[DFT-PBE] BaSc2Zr (P-6m2): volume = 30 Å³/atom
[TPSS] AuCuSn2 (P-6m2) (remark: doubtful: it includes the strain energy of another functional's geometry): formation energy = -0.1 eV/atom
[r2SCANh] rutile (TiO2), -0.8% uniaxial strain along [001]: theoretical smallest direct gap = 3.041 eV [experiment: unstrained TiO2 (rutile, P42/mnm): smallest direct gap = 3.2 eV]
[SevenNet-0+D3(BJ) (machine-learned potential)] Rh2O3 (R-3c), +1.6% biaxial strain in the (0001) plane, other dimensions held: lowest optical phonon at the zone centre (negative if imaginary) = 120.4 cm⁻¹
[HSE06@PBE] GeO2 (Ima2): theoretical smallest direct gap = 5.702 eV [experiment: GeO2 (rutile, P42/mnm): band gap = 4.6 eV]
[DFT-PBE] Si2CGe (R3m), +0.5% biaxial strain in the (0001) plane: density of states within about 0.2 eV of the Fermi level = 0.200 states/eV per atom, mean in-plane stress, positive in tension = 0.742 GPa
[DFT-PBEsol] LaPt2Zn (P63/mmc), on the lattice of LaNi2Zn: mean distance to the nearest neighbour = 2.617 Å, mean distance from the Pt site to its 7 nearest neighbours = 2.560 Å
[rSCAN] NiSnO2Cl2, two-dimensional (2D) nanosheet, -0.75% uniaxial strain along a shortest lattice vector: magnetic moment = 0.3 μB/atom